Calculated properties

| Compound | Symmetry | Theory | Result |
|---|---|---|---|
| KPuSe2 | R-3m, No. 166 | DFT-HSE06 | calculated minimum direct band gap 2.38 eV |
| CaNi4In6 | I-42m, No. 121 | DFT-r2SCAN | colour parameter L* 80; CIE a* 0.00; color parameter b* -1; CIE 1976 a,b chroma 1 |